DFT results

DFT (PBE) run on ordered In0.5Al0.5N [P3m1, no. 156], lattice fixed to that of GaAlN2 finished: mean electron mass = 0.22 electron masses
DFT (PBEsol) run on Ge3HfO8 [Immm, no. 71], -0.75% uniaxial strain parallel to [010] finished: mean electron mass = 0.27 electron masses
DFT (PBEsol) run on La2ScAlO6 [I4/m, no. 87] finished: mean electron mass = 0.67 electron masses
SCAN run on Cs2SiF6 [Fm-3m] finished: mean electron mass = 0.51 electron masses
DFT (PBEsol) run on In2GaAlO6 [R3, no. 146], +3% biaxial strain parallel to (0001), zero out-of-plane strain finished: mean electron mass = 0.20 electron masses
r2SCAN meta-GGA run on Na2H8AsPO10 [Pm, no. 6], pressurized to 3 GPa finished: mean electron mass = 0.66 electron masses
DFT-LDA run on Mg2SnSiN4 [I-4], -3% biaxial strain in the (100) plane finished: mean electron mass = 0.29 electron masses
PBE+D3(BJ) run on Al4TeSe2S [P3m1, no. 156] finished: mean electron mass = 0.46 electron masses